Formula; Space group; System; Functional; Remark; Result
Zn₂Cd₂MgO₅; C2, no. 5; -; TPSS; -; theoretical electronic band gap 0.42 eV
Pd3Zn; Cmmm; -; DFT-PBEsol; -; "density 11.25 g/cm³; average nearest-neighbor distance ⟨dNN⟩ 2.688 Å; cell parameter a 5.546 Å; lattice parameter b 7.316 Å; cell length c 2.799 Å; mean Zn-site bond distance (CN = 12) 2.721 Å"
carbon dioxide (CO₂); Pbcn, no. 60; -; BEEF-vdW; -; electron band mass 0.73 mₑ
mercuric bromide (HgBr₂); Cmc2₁, no. 36; at 3 GPa; rev-vdW-DF2; without LO-TO splitting; highest Γ-point phonon frequency 160 1/cm
Co6N; P-31m; -; DFT-PBEsol; -; ΔHf 0.02 eV per atom
ordered SrMg₀.₂₅Zn₀.₇₅; P4/mmm, no. 123; -; r²SCAN-L; -; D(E) averaged from about 0.4 eV below to about 0.4 eV above EF 0.783 states/eV per atom
Ni₂Pd₂TiZr₂As₄; Pm, no. 6; -1.5% biaxial strain in the (001) plane; DFT-r2SCAN; -; "cell parameter a 6.363 Å; lattice parameter b 3.779 Å; cell length c 7.467 Å; density 7.956 g/cm³; average nearest-neighbor distance ⟨dNN⟩ 2.469 Å; shortest center-to-vertex distance in the Ni coordination polyhedron 2.348 Å"
ordered InAs₀.₄Sb₀.₆; Imm2, no. 44; -; PET-OMAD-S (machine-learned potential); -; atomic volume 31.9 Å^3/atom
Ni₂Ta; Cmmm, no. 65; -; DFT-PBEsol; -; D(E) averaged from about 0.2 eV below to about 0.2 eV above EF 1.189 states/eV per atom
brannerite-type zinc metavanadate; -; +1.5% biaxial strain in the (010) plane; DFT-r2SCAN; -; "longest O–neighbour distance in the first coordination sphere 1.837 Å; lattice strain perpendicular to the (010) planes -1.114 %"
MoV₂O₈; C2/m, no. 12; at 2 GPa; DFT-HSE06; -; theoretical direct band gap 1.865 eV
Co₃Ir₃W₂; P6̄m2, no. 187; -; PET-OMat-S (machine-learned potential); -; "arithmetic mean of the Voigt and Reuss shear moduli 161.9 GPa; modulus of elasticity (Hill average) 411.0 GPa; C11 533.2 GPa; C12 182.8 GPa; C13 173.2 GPa; C33 548.7 GPa"
Y₄SnS₇; P3̄m1, no. 164; -; DFT-HSE06; -; theoretical direct band gap 2.113 eV
C₁₄H₂₀AuF₁₂N₂O₂; P2/c, no. 13; -; LDA+U; doubtful: the cells may be in different spin or electronic states, so their differences needn't come from the stated change; theoretical electronic band gap 0.00 eV
PbCdCl₆; R3̄, no. 148; -; GLLB-SC; doubtful; harmonic average of the effective mass of holes over crystal directions 2.162 mₑ
Cu₄PbCaO₆; Pmm2, no. 25; -; DFT-PBEsol; -; "cell parameter a 4.009 Å; lattice parameter b 10.47 Å; cell length c 3.712 Å; density 6.368 g/cm³; average nearest-neighbor distance ⟨dNN⟩ 1.945 Å"
TiFeBiSrO₆; R3, no. 146; -; PET-OMat-S (machine-learned potential); not the ground state; "C44 46.28 GPa; Voigt-Reuss-Hill Poisson ratio ν_VRH 0.275; longitudinal acoustic velocity (polycrystalline average) 5.271 km s⁻¹; polycrystalline shear wave velocity 2.936 km s⁻¹; elastic Debye temperature θD 416.6 K"
Be₂CaNa₂F₈; R3̄m, no. 166; -; PBE0; -; theoretical direct band gap 10.26 eV
GaNi₅As; P4/mmm, no. 123; -; OFR2; -; D(E) averaged from about 0.2 eV below to about 0.2 eV above EF 0.228 states/eV per atom
ordered Hf₀.₇₅Zr₀.₂₅Fe; I4/mmm, no. 139; I4/mmm order with 50% unlike pairs; SevenNet-0 (machine-learned potential); -; atomic volume 15.8 Å^3/atom
NbNiSi; Imm2; -; DFT-r2SCAN; -; "density 7.401 g/cm³; average nearest-neighbor distance ⟨dNN⟩ 2.379 Å; cell parameter a 3.765 Å; lattice parameter b 6.317 Å; cell length c 6.781 Å; shortest Ni nearest-neighbor distance 2.226 Å"
Ge₃PO₄F₃; R3, no. 146; -; DFT (LDA); -; theoretical direct band gap 4.361 eV
YGe₂; I4/mmm, no. 139; -; HSE12s; -; "D(E) averaged from about 0.2 eV below to about 0.2 eV above EF 0.474 states/eV per atom; avg. Fermi velocity vF 6.977 10⁵ m/s"
Si3O4; Pbam; -; MS-PBEl; -; ΔHf -1.79 eV per atom
HfTaMoS6; R3; -; DFT (LDA); doubtful; atomic volume 18.0 Å^3/atom
Au3Cu; I4/mmm; -; EAM (force field); -; "arithmetic mean of the Voigt and Reuss shear moduli 35.47 GPa; modulus of elasticity (Hill average) 99.00 GPa; C11 182.9 GPa; C12 147.9 GPa; C13 144.6 GPa; C33 183.7 GPa"
Al₂Rh₃Mo; P4/mmm, no. 123; +1.5% uniaxial strain along [001], other dimensions held; r²SCAN-L; doubtful: the average over energy may be far from the value at the Fermi level itself, and can even change the other way; D(E) averaged from about 0.2 eV below to about 0.2 eV above EF 0.425 states/eV per atom
RhW₅Ti₆; Immm, no. 71; -; SevenNet-l3i5 (machine-learned potential); -; "arithmetic mean of the Voigt and Reuss shear moduli 48.43 GPa; modulus of elasticity (Hill average) 133.9 GPa; Voigt-Reuss-Hill Poisson ratio ν_VRH 0.383; longitudinal acoustic velocity (polycrystalline average) 4.715 km s⁻¹; polycrystalline shear wave velocity 2.055 km s⁻¹; elastic Debye temperature θD 275.4 K"
Fe₂WV₂; R3̄m, no. 166; -; LAK; doubtful; "D(E) averaged from about 0.2 eV below to about 0.2 eV above EF 0.432 states/eV per atom; spin polarization P close to the Fermi level -1.11 %; maximum spin magnetic moment on a single atom 2.730 μ_B"
ordered Ge₁.₂₅Si₁.₇₅C; Pm, no. 6; -; GFN1-xTB (tight binding); -; theoretical electronic band gap 0.00 eV
Cd5Hg3S8; P3m1; +1.6% biaxial strain in the (11-20) plane; DFT-HSE06; -; theoretical direct band gap 1.133 eV
SnTa₂O₆; C2/c, no. 15; +1% uniaxial strain along [010]; DD-r²SCANH; -; theoretical electronic band gap 3.60 eV